* rhombohedral potassium bromide (KBr) in R3m: r²SCAN C44 10.01 GPa, isotropic Poisson ratio (VRH) 0.284, polycrystalline longitudinal elastic wave velocity vl 3.095 km/s, transverse sound velocity vt of the polycrystalline aggregate 1.701 km/s, elastic Debye temperature θD 170.5 K [experimental value: KBr (Fm-3m): longitudinal speed of sound = 3.08 km/s (298 K); KBr (phase not stated): Debye temperature = 180 K (100 to 300 K, calorimetric, chosen to fit specific heat at 100-300 K); KBr (rock salt, Fm-3m): transverse speed of sound = 1.696 km/s (single crystal, 300 K, Hill average of single-crystal constants, ultrasonic pulse); KBr (rocksalt, Fm-3m): Poisson's ratio = 0.3]
* Cs2Ca2AsSb in P4mm: r²SCAN C44 5.85 GPa, isotropic Poisson ratio (VRH) 0.278, polycrystalline longitudinal elastic wave velocity vl 2.997 km/s, transverse sound velocity vt of the polycrystalline aggregate 1.662 km/s, elastic Debye temperature θD 160.5 K
* tetragonal CdZn₃O₄ in I4̄2m: SevenNet-l3i5 (machine-learned potential) C44 51.16 GPa, isotropic Poisson ratio (VRH) 0.383, polycrystalline longitudinal elastic wave velocity vl 5.356 km/s, transverse sound velocity vt of the polycrystalline aggregate 2.332 km/s, elastic Debye temperature θD 329.9 K
* tetragonal AgCuHgSiS₄ in I4̄: PET-MAD-S 1.6 (machine-learned potential) C44 28.95 GPa, isotropic Poisson ratio (VRH) 0.356, polycrystalline longitudinal elastic wave velocity vl 4.239 km/s, transverse sound velocity vt of the polycrystalline aggregate 2.004 km/s, elastic Debye temperature θD 244.3 K
* rhombohedral Ti₂CuAl₄ in R3m: EAM (force field) C44 20.43 GPa, isotropic Poisson ratio (VRH) 0.338, polycrystalline longitudinal elastic wave velocity vl 5.212 km/s, transverse sound velocity vt of the polycrystalline aggregate 2.581 km/s, elastic Debye temperature θD 338.8 K
* hexagonal Y₆GaSn₂ in P6̄2m: SevenNet-l3i5 (machine-learned potential) C44 23.26 GPa, isotropic Poisson ratio (VRH) 0.359, polycrystalline longitudinal elastic wave velocity vl 3.917 km/s, transverse sound velocity vt of the polycrystalline aggregate 1.834 km/s, elastic Debye temperature θD 201.5 K
* tetragonal BaSrSn₂N₄ in I4̄: r²SCAN C44 48.98 GPa, isotropic Poisson ratio (VRH) 0.336, polycrystalline longitudinal elastic wave velocity vl 4.716 km/s, transverse sound velocity vt of the polycrystalline aggregate 2.343 km/s, elastic Debye temperature θD 299.5 K
* trigonal In₃Ga₅N₄As₄ in P3m1: SevenNet-0 (machine-learned potential) C44 14.26 GPa, isotropic Poisson ratio (VRH) 0.420
* tetragonal Ti₄Ru₅Ge in P4/mmm: PBEsol C44 87.73 GPa, isotropic Poisson ratio (VRH) 0.294, polycrystalline longitudinal elastic wave velocity vl 6.513 km/s, transverse sound velocity vt of the polycrystalline aggregate 3.519 km/s, elastic Debye temperature θD 485.4 K
* tetragonal CaInAs in P4/nmm: PET-OMAD-S (machine-learned potential) C44 16.09 GPa, isotropic Poisson ratio (VRH) 0.286
* hexagonal Hf₆GaBi₂ in P6̄2m: SevenNet-l3i5 (machine-learned potential) (remark: doubtful: it relaxed to a cell whose proportions differ from the given one's by over 8%) C44 47.69 GPa, isotropic Poisson ratio (VRH) 0.358, polycrystalline longitudinal elastic wave velocity vl 3.250 km/s, transverse sound velocity vt of the polycrystalline aggregate 1.528 km/s, elastic Debye temperature θD 181.7 K
* tetragonal ZrPd₂Al₅ in I4/mmm: MACE-MPA-0 (machine-learned potential) C44 85.32 GPa, isotropic Poisson ratio (VRH) 0.267, polycrystalline longitudinal elastic wave velocity vl 6.407 km/s, transverse sound velocity vt of the polycrystalline aggregate 3.611 km/s, elastic Debye temperature θD 475.5 K